With HSE06 ΔSCF on r2SCAN geometries, we obtain for amorphous indium gallium zinc oxide with an atomic ratio of In:Ga:Zn = 1:1:2 (defect-free, quenched sample 1) (remark: such values missed their lab check; a learned potential made the glass) a change in mean BE(O 1s) − mean BE(In 3d) vs. crystalline In2O3 of 0.11 eV, an avg. O 1s − Ga 2p BE separation shift (sample minus β-Ga2O3 crystal) of -0.22 eV and a change in mean BE(O 1s) − mean BE(Zn 2p) vs. crystalline ZnO of -0.34 eV. With B3LYP-D4/C-PCM with no outer waters, we obtain for aqueous [Pt(C2H3N3)(OH)(H2O)2]⁺ (square planar, singlet, ligand bound by 1 ring N, protonated at ring N; ligand, in any protonation state: 1,2,4-triazole) an O–H bond length of the H with the most positive partial charge of 0.974 Å, a ZPVE of 332.2 kJ mol⁻¹ and a coordination number of platinum of 4. With r2SCAN meta-GGA, we obtain for an O atom (bonded to 3 Ga; 3.34 Å from the defect) at interstitial H (charge -1; as a hydroxyl; nearest metals Ga at 2.6 Å, Ga at 2.6 Å, Ga at 2.8 Å, Ga at 2.8 Å and Ga at 2.9 Å) in Ga2O3 in the amorphous phase (remark: such values missed their lab check; a learned potential made the glass; metals trap two of the electrons, and in HSE06 such forms are almost never as stable as charge +1) a ¹⁷O quadrupolar coupling constant C_Q of 4.52 MHz and an electric field gradient asymmetry parameter of 0.86. With RPBE//r2SCAN+rVV10, we obtain for the reaction N-H* + Hf(OMe)4 → N-Hf(OMe)3* + MeOH (first ligand exchange) on β-Si3N4(0001) surface with 6.0 NH2/nm² and 6.0 NH/nm² (1.50 nm² cell) (remark: r2SCAN+rVV10 missed its lab check on barriers) a surface reaction barrier from the adsorbed reactant, E_act of 1.05 eV, a transition-state energy relative to the separated reactants of 1.17 eV, an Ea,rev (from adsorbed products) of 0.49 eV and an energetic span of the reaction path, desorption included (largest rise from any state to a later one) of 1.17 eV. Calculations on Bi2Ta3S6 [P63/mcm] (r2SCAN structure) with r2SCAN + Boltzmann transport with a constant mean free path (remark: this method missed its lab check) yield an apparent carrier concentration from the magnitude of the mean Hall coefficient at 295 K of 0.404 ×10²² cm⁻³ and a 295 K Hall mobility per nm of MFP of 4.36 cm² V⁻¹ s⁻¹. Calculations on Zr5NiSb3 [P63/mcm] (r2SCAN structure) with HSE06 + Boltzmann transport with a constant mean free path (remark: not checked against measurements) yield a transverse orbital magnetoresistance Δρ/ρ at Bλ = 100 T nm (averaged over three axes) of 3.4 %, a transverse orbital magnetoresistance Δρ/ρ at Bλ = 1000 T nm (averaged over three axes) of 96 %, a three-axis-averaged longitudinal orbital magnetoresistance at Bλ = 100 T·nm of 1.6 % and a three-axis-averaged longitudinal orbital magnetoresistance at Bλ = 1000 T·nm of 22 %. With r2SCAN meta-GGA, we obtain for the Ca interstitial (Ca_i) in diamond cubic Si (in its lowest form at each charge) (remark: the spin is unsure) a lowest principal value of the force dipole tensor at defect charge q = 0 (positive when it dilates the crystal) of 11.1 eV, a P2 (q = 0), elastic dipole tensor eigenvalue with P1 ≤ P2 ≤ P3 (positive for expansion) of 11.1 eV and a largest eigenvalue of the defect force-dipole tensor at charge 0 (positive when the defect expands the lattice) of 12.3 eV. Calculations on gaseous Zr(NH2)2(NMe2)2 with PBE0-D3(BJ) yield a shortest Zr-N bond length (center to ligand) of 2.033 Å, a maximum Zr-N distance between the central atom and its ligands of 2.055 Å, an IAO charge on the central Zr of 1.44 e and a q_Bader(Zr), central atom of 2.43 e. With PBEsol ΔSCF on r2SCAN geometries, we obtain for a F dopant on an O site (F_O) in zircon-type HfSiO4 (charge +1, atom: O with 1 Si at 1.59 Å and 2 Hf at 2.17 to 2.26 Å, 2.4 Å from the defect) (remark: such values missed their lab check) an O 1s core-level shift relative to the perfect crystal of 0.83 eV. With r2SCAN-D4//ωB97X-D3(BJ), we obtain for the gas-phase dissociative ionization e⁻ + NiHF → NiF⁺ + H + 2 e⁻ (remark: not checked against measurements) an Eth (thermochemical, 0 K) of 12.12 eV. Calculations on a Mg dopant on a Si site (Mg_Si) in MoSi2 [I4/mmm] with r2SCAN + defect scattering theory (remark: not checked against measurements; only the initial slope, as a whole at.% may add far less; may not be converged with the cell's size) yield a Δρ0,avg/c in the dilute limit of 58.2 μΩ cm per at.%, a residual resistivity increase per at.% of defects along [100], dilute limit of 59.0 μΩ cm per at.% and a Δρ0,c per at.% in the dilute limit of 56.4 μΩ cm per at.%. Calculations on Co migration by the vacancy mechanism in Ti2AlC [P63/mmc] (on Al's site, paired with a vacancy of Al) with optB86b-vdW on r2SCAN geometries (remark: not checked against measurements) yield a binding energy of the solute–vacancy pair (positive values mean binding) of 0.28 eV. With ωB97X-D3(BJ), we obtain for the transition-state structure for vapor-phase formation of HF and Si(OSiH3)3(NHC6H5) from C6H5NH2 and SiF(OSiH3)3 (singlet path; second reactant: a molecular model of a fluoride; surface modeled: silica) an absolute value of the imaginary frequency of 172 cm-1 and an overall charge on the first reactant's atoms by Hirshfeld (stockholder) partitioning of 0.39 e. Calculations on the reaction O-H* + HfCl4 → O-HfCl3* + HCl on amorphous InGaZnO4 with 6.9 OH per nm² (1.16 nm² cell, gas at 10 Pa) with transition-state theory on ωB97M-V//r2SCAN+rVV10 (remark: not checked against measurements; one patch of a glass that a learned potential made; the slab has a lower form) yield a kB T² d ln k_des/dT for the gaseous product at 250 °C of 0.35 eV and a base-10 logarithm of the product desorption rate constant in s⁻¹ at 250 °C of 11.9. With HSE06 hybrid DFT, we obtain for wurtzite ZnO (stress-free, single domain) (remark: may be wrong, to judge by measurements) a d33 of 9.9 pm/V, a d31 of -4.8 pm/V, a d15 of -10.2 pm/V and an effective thin-film piezoelectric constant d33,f, clamped in plane, along c of 5.30 pm/V. With scalar-relativistic r2SCAN, we obtain for a pair of neutral Mg and In atoms in vacuum (lowest electronic state found, relative to the separate atoms) (remark: not checked against measurements) an E_int at R = 0.2 Å of 10554.0 eV, an E_int at R = 0.25 Å of 6489.4 eV, an E_int at R = 0.3 Å of 4290.1 eV, an E_int at R = 0.35 Å of 2994.0 eV, an E_int at R = 0.4 Å of 2133.6 eV and an E_int at R = 0.45 Å of 1535.1 eV. Calculations on gaseous Nb(OH)3 (name: trihydroxoniobium) with B2GP-PLYP-D3(BJ)//ωB97X-D3(BJ) (remark: not checked against measurements; a ground state's spin is unsure; spin-contaminated) yield an electron affinity (adiabatic) of 0.25 eV. With ωB97M-V//ωB97X-D3(BJ), we obtain for the gas-phase dissociation SiEt(OMe)3⁺ → Si(OMe)3⁺ + C2H5 (remark: not checked against measurements) an E_diss at 0 K of 1.04 eV. With HSE06 hybrid DFT, we obtain for H interstitial close to the Si(001)/Si3N4 interface (7.2 Å into the Si from interface 1, bonded to 2 Si at charge +1, bonded to 1 Si at charge -1) (remark: one site in one model) a spin-only total magnetic moment of the supercell, charge state +1 of 0.00 Bohr magnetons, a shortest interatomic distance from the H atom to a bonded neighbour, Si, charge state +1 of 1.6 Å and an IAO-based partial atomic charge on H at total charge +1 of -0.12 e. With r2SCAN+rVV10, we obtain for the reaction Sn* + 4 CH3COOH(g) → Sn vacancy holding 4 H + Sn(CH3COO)4(g) at a top Sn atom (originally bonded to 5 O) on bare rutile SnO2(110) (1.29 nm² cell) (remark: this method missed its lab check on which materials etch; sensitive to the slab's thickness) a ΔE_rxn per atom removed (overall reaction) of -2.34 eV. With optB86b-vdW, we obtain for monolayer WS2 supported by a polar CuInP2S6 monolayer (2×2 on 1×1 cells, the polar layer strained to fit, the polar layer's dipole away from WS2, which lies on its side without the Cu) (remark: not checked against measurements) a computed electronic band gap of 0.66 eV. Calculations on the gas-phase dissociation Sb(SiMe3) → Sb + SiMe3 with PBE0-D3(BJ)//ωB97X-D3(BJ) (remark: not checked against measurements) yield a bond cleavage energy at 0 K of 2.34 eV. With harmonic transition-state theory on r2SCAN+rVV10//rev-vdW-DF2, we obtain for Al(CH3)3I(a) → Al(CH3)2I(a) + CH3(a) at the Al-terminated Al3Ti(110) surface (remark: the same calculation in rev-vdW-DF2 missed its lab check on barriers; only an estimate, as no saddle converged) a lg(k_fwd/s⁻¹) at 200 °C of 8.6, a lg(k_fwd/s⁻¹) at 300 °C of 9.4 and a lg(k_fwd/s⁻¹) at 400 °C of 10.0. With DFT-LDA, we obtain for perovskite-phase SrTiO3 with Ba occupying 4 of the Sr sites in 8 formula units (one quasi-random cell, (001) film at +3% biaxial strain, space group Ama2) (remark: not checked against measurements; for one orientation of the dopants) an E(strained) − E(stress-free) of 71.7 meV per formula unit and a ⟨σ∥⟩ (tension positive) of 5.7 GPa. Calculations on the reaction OH* + BuPO3H2 → O2P(OH)Bu* + H2O (BuPO3H2 = butylphosphonic acid) on a-Al2O3 (7.2 OH/nm²) (1.11 nm² cell) with rev-vdW-DF2//r2SCAN+rVV10 (remark: not checked against measurements; one patch of a glass that a learned potential made; the path is probably at a poor site; the slab has a lower form) yield a reaction energy including product desorption, relative to the separated reactants, with the surface annealed of -0.97 eV. Calculations on a surface Ru atom (bonded to 6 Al and 4 Ru, and to 2 C of the adsorbate; 0.1 Å above the adsorbate-free surface's top heavy atom; one of 2 alike) beside intact adsorbed benzotriazole on pristine RuAl (110) facet (coverage 1.00 per nm²) with RPBE ΔSCF on r2SCAN+rVV10 geometries (remark: its lab check passed, but had no case like this) yield a Ru 3d5/2 chemical shift referenced to the substrate's own Ru 3d5/2 line of 0.26 eV. With transition-state theory on optB88-vdW//r2SCAN+rVV10, we obtain for the reaction OH* + HexSH → C6H13S* + H2O (HexSH = hexanethiol) on a-SiO2 (4.1 OH/nm²) (1.45 nm² cell, gas at 10 Pa) (remark: r2SCAN+rVV10 missed its lab check on sticking probabilities; one patch of a glass that a learned potential made; the slab has a lower form) an Arrhenius activation energy of the reaction from the adsorbed state at 250 °C of 1.55 eV, a decadic logarithm of the rate coefficient in s⁻¹ for reaction out of the adsorbed state at 250 °C of -2.6, a log10 of the back-reaction rate constant in s⁻¹ at 250 °C of 6.0 and a log10 of the reaction probability per surface collision at 250 °C of -9.2. With r2SCAN ΔSCF, we obtain for an O atom (neighbours Zn at 1.87 Å (which has 4 O), Ga at 1.97 Å (5 O), In at 2.13 Å (6 O), In at 2.34 Å (7 O)) in amorphous indium gallium zinc oxide with an atomic ratio of In:Ga:Zn = 3:1:2 (defect-free, quenched sample 6) (remark: not checked against measurements; a learned potential made the glass) an O 1s XPS binding energy shift vs. the mean over O atoms in the defect-free film of 0.18 eV. With rev-vdW-DF2, we obtain for the reaction Ni(EtCp)* + H* → Ni* + EtCpH* on Al/Ni-terminated NiAl(110) (EtCpH: 1-ethylcyclopentadiene) (remark: this method puts whole depositions too far uphill) a ΔrE for separately adsorbed species of 1.66 eV. With r2SCAN with HSE06 band edges, we obtain for the Co interstitial (Co_i) in B20 RuSi (remark: an unsure finite-size correction; a lower state may be missing; a charge may not be stable; such peaks were too low in GaN; this method missed its lab check on levels) a luminescence band maximum for radiative capture of a hole by the defect with charge 0 of 0.43 eV. With HSE06 + Boltzmann transport with a constant mean free path, we obtain for YZnGe [P63/mmc] (r2SCAN structure) (remark: not checked against measurements) a transverse orbital magnetoresistance Δρ/ρ at Bλ = 100 T nm (averaged over three axes) of 1.3 %, a transverse orbital magnetoresistance Δρ/ρ at Bλ = 1000 T nm (averaged over three axes) of 43 %, a three-axis-averaged longitudinal orbital magnetoresistance at Bλ = 100 T·nm of 0.17 % and a three-axis-averaged longitudinal orbital magnetoresistance at Bλ = 1000 T·nm of 3.7 %. With ωB97M-V/SMD//B3LYP-D4 with no outer waters, we obtain for the [Ge(H2O)4]²⁺ complex in water (distorted seesaw, singlet) a highest occupied molecular orbital (HOMO) energy of -10.765 eV, a LUMO energy level (E_LUMO, potentially a diffuse state) of 0.534 eV, a continuum solvation energy of -983.4 kJ mol⁻¹ and a dipole moment about the center of mass of 6.50 D.